- BaZrP₂ (space group No. 166): HSE06 frequency of the lowest Γ-point optical mode (negative values denote imaginary frequencies) 96.72 cm-1
- Ag₃NbSeTe₃ (space group No. 160): PET-OMat-S (machine-learned potential) C44 11.41 GPa, Poisson's ratio (Voigt–Reuss–Hill average) 0.342, longitudinal sound velocity vl (polycrystalline) 3.053 km/s, polycrystalline transverse sound velocity 1.495 km/s, Debye temperature from elastic wave velocities 166.2 K
- WPt₂Cu (space group No. 123): LDA formation energy -0.28 eV per atom
- IrRh₃ (space group No. 187): GGA-PBEsol in-plane ρ0 × λ (⊥ c) 4.514 10⁻¹⁶ Ω m², ρλ along the c-axis 2.919 10⁻¹⁶ Ω m²
- NdHI₂ (space group No. 194): r2SCAN+SOC (remark: doubtful: the cells may be in different spin or electronic states, so their differences needn't come from the stated change) maximum spin magnetic moment on a single atom 2.694 μ_B, largest single-atom μ_orb (magnitude) 0.617 μ_B
- Sr₄NiPtCu₂P₄ (space group No. 44), -1% biaxial strain in the (001) plane: HSE06 D(E) averaged from about 0.4 eV below to about 0.4 eV above EF 0.196 states/eV per atom, E(ε) − E(0) 1.658 meV/atom, mean in-plane stress (negative in compression) -1.473 GPa
- Al₅P₄Sb (space group No. 160), +0.5% biaxial strain in the (0001) plane: HSE06 computed band gap Eg 0.62 eV
- Zn4O3S (space group I-42m), at 12 GPa: r²SCAN lattice parameter a 4.680 Å, cell parameter along the c axis 9.042 Å, ρ_calc 5.728 g/cm^3, mean nearest-neighbour (NN) spacing 1.970 Å